Computed values

PET-OMat-S (machine-learned potential) predicts that LiCuGa₂Te₄ in I4̄2m, no. 121 has a VRH shear modulus G of 18.35 GPa, a VRH Young's modulus of 47.26 GPa, a c11 of 53.03 GPa, a c12 of 30.38 GPa, a c13 of 28.34 GPa and a c33 of 53.96 GPa.
PET-OMat-S (machine-learned potential) predicts that Cu₂GaAlSe₄ in Ama2, no. 40 has a VRH shear modulus G of 25.08 GPa, a VRH Young's modulus of 65.97 GPa, a highest Γ-point phonon frequency of the simulation cell of 390.2 1/cm, a ΔE relative to the I4̄2m configuration of 29.67 meV/atom, a Voigt-Reuss-Hill Poisson ratio ν_VRH of 0.315 and a v_L (polycrystal) of 4.322 km s⁻¹.
PET-OMat-S (machine-learned potential) predicts that Ir2Pt3Cu2 in R3m has a VRH shear modulus G of 85.60 GPa, a VRH Young's modulus of 228.3 GPa, a c11 of 377.5 GPa, a c12 of 172.5 GPa, a c13 of 156.3 GPa and a c33 of 334.5 GPa.
PET-MAD-S 1.6 (machine-learned potential) gives Zn₃Ga₂Se₆ in R3, no. 146 a VRH shear modulus G of 25.77 GPa, a VRH Young's modulus of 64.71 GPa, a c11 of 77.03 GPa, a c12 of 29.23 GPa, a c13 of 21.12 GPa and a c33 of 101.8 GPa.
MACE-MPA-0 (machine-learned potential) predicts that Cs2NaIrO6 in Fm-3m has a VRH shear modulus G of 11.29 GPa, a VRH Young's modulus of 31.16 GPa, a c11 of 51.65 GPa, a c12 of 39.03 GPa, a c44 of 16.67 GPa and a Voigt-Reuss-Hill Poisson ratio ν_VRH of 0.380.
PET-MAD-S 1.6 (machine-learned potential) predicts that Nb₁₆AgAu in C2/m, no. 12 has a VRH shear modulus G of 35.93 GPa, a VRH Young's modulus of 99.29 GPa, a Voigt-Reuss-Hill Poisson ratio ν_VRH of 0.382, a v_L (polycrystal) of 4.532 km s⁻¹, a transverse acoustic velocity v_T in polycrystalline form of 1.984 km s⁻¹ and a Θ_D (elastic) of 254.0 K.
PET-OMAD-S+D3(BJ) (machine-learned potential) gives Ca₅Se₄Te in I4/m, no. 87 a VRH shear modulus G of 33.56 GPa, a VRH Young's modulus of 82.77 GPa, a c11 of 115.8 GPa, a c12 of 25.96 GPa, a c13 of 13.64 GPa and a c33 of 126.8 GPa.
MACE-MPA-0 (machine-learned potential) predicts that ZrNiGe₂ in P4/nmm, no. 129 has a VRH shear modulus G of 71.56 GPa, a VRH Young's modulus of 178.2 GPa, a c11 of 212.4 GPa, a c12 of 85.18 GPa, a c13 of 90.10 GPa and a c33 of 127.2 GPa.
PET-OMAD-S+D3(BJ) (machine-learned potential) gives Ca₂Al₂Se₃Te₂ in P3̄m1, no. 164 a VRH shear modulus G of 19.33 GPa, a VRH Young's modulus of 50.04 GPa, a c11 of 71.64 GPa, a c12 of 27.94 GPa, a c13 of 24.53 GPa and a c33 of 68.02 GPa.
PET-OMat-S (machine-learned potential) predicts that Eu₃TiPt₄ in P4/mmm, no. 123 has a VRH shear modulus G of 26.68 GPa, a VRH Young's modulus of 72.97 GPa, a c11 of 112.3 GPa, a c12 of 82.22 GPa, a c13 of 75.08 GPa and a c33 of 140.4 GPa.
PET-OMat-S (machine-learned potential) predicts that MgCu₃S₂TeSe in Pm, no. 6 has a VRH shear modulus G of 10.07 GPa, a VRH Young's modulus of 28.64 GPa, a Voigt-Reuss-Hill Poisson ratio ν_VRH of 0.422, a v_L (polycrystal) of 3.996 km s⁻¹, a transverse acoustic velocity v_T in polycrystalline form of 1.465 km s⁻¹ and a Θ_D (elastic) of 178.1 K.
PBEsol predicts that Sc2CoCrO6 in R-3 has a VRH shear modulus G of 86.21 GPa, a VRH Young's modulus of 221.8 GPa, a c11 of 366.3 GPa, a c12 of 167.1 GPa, a c13 of 108.2 GPa and a c33 of 184.2 GPa.